Calculated properties

r2SCAN+rVV10 run on Mg4Se3Te (space group P-43m, #215) finished: G = 16 GPa, Young's modulus = 43 GPa
HSE06 run on K2NbO6Ta (space group P4/mmm, #123) finished: calculated E_g = 2.92 eV [experiment: KTa0.5Nb0.5O3 (alloy): band gap = 3.6 eV]